Computed values

According to GFN1-xTB (tight binding), In$_{4}$AlN$_{5}$ in I$\bar{4}$m2 has a bulk modulus of 81 GPa.